Calculated properties

Task: estimate the OFR2 result for a neutral Pd-on-Mg antisite in MgHfPd2 (P63/mmc) (32-atom cell).
Answer: density of states within about 0.4 eV of the Fermi energy 0.538 states/eV per atom

Q: What does PBEsol give for MgHg2SSe2 (Cmc21)?
A: The incompressibility is 52 GPa.

Q: What does EV93 give for Sr₂AlBiO₆ (I4/m, no. 87)?
A: The electron band mass is 0.38 m0.

Q: What does HSE12s give for substitutional gold on the zinc site (Au_{Zn}) (site 3 of 3) in Sr₄PdZn₃ (Pmm2, no. 25) (1 of 12 replaced)?
A: The density of states within about 0.4 eV of the Fermi energy is 0.595 states/eV per atom.

Task: estimate the BEEF-vdW result for the (110) surface of AgCuAu₂Sn₂ (Cmme, no. 67) (10.6 Å slab) (remark: doubtful: it includes the strain energy of another functional's geometry).
Answer: surface energy 0.60 J m⁻²

Q: What does LDA give for Zn₄SSeTe₂ (I4̄2m, no. 121)?
A: The electron band mass is 0.10 m0.

Task: estimate the r²SCAN result for Pd2NiTe4 (C2/m).
Answer: formation energy per atom -0.28 eV/atom

Task: estimate the rVV10 result for PtTeSe4 (P-1).
Answer: Voigt–Reuss–Hill shear modulus 14.03 GPa, Hill Young's modulus E_H 37.40 GPa and Poisson's ratio from the Hill-averaged bulk and shear moduli 0.333

Task: estimate the PET-OMAD-S (machine-learned potential) result for La₂IrRhB₂N₂ (P4̄m2, no. 115).
Answer: lowest Γ-point phonon frequency excluding acoustic modes (imaginary reported as negative) 37.20 1/cm

Task: estimate the PBEsol result for Ca₂HfZr₃Ir₄ (C222, no. 21).
Answer: formation energy per atom -0.67 eV/atom

Q: What does PBEsol give for the (010) surface of LaNi₂Al₅ (Immm, no. 71) (17.5 Å slab)?
A: The density of states within about 0.2 eV of the Fermi energy is 0.417 states/eV per atom.

Q: What does PBEsol give for a (001) slab of Pd₈Al (~8 Å thick, outermost Al replaced by Ga)?
A: The electron work function is 5.12 eV.

Q: What does r²SCAN+SOC give for a neutral arsenic vacancy (V_{As}) in InGa₂N₂As (Imm2, no. 44) (vs. pure elements, 30 atoms/cell) (remark: doubtful: it includes the strain energy of another functional's geometry)?
A: The formation energy E_f is -1.14 eV.

Q: What does MACE-MPA-0 (machine-learned potential) give for substitutional bismuth on the lead site (Bi_{Pb}) (next to 1 S and 5 Se) in Pb₂SeS (P4/nmm, no. 129) (1 of 16 replaced)?
A: The energy of substitution is 0.57 eV.

Task: estimate the PBEsol result for a neutral Pt-on-Ag antisite (8-fold site) in Ag3PtF7 (Cm) (33-atom cell, from the pure elements).
Answer: formation energy E_f 2.69 eV

Q: What does PET-OMat-S (machine-learned potential) give for Hf2VS4Te2 (C2/m) (remark: doubtful: it includes the strain energy of another functional's geometry)?
A: The formation energy per atom is -1.06 eV/atom.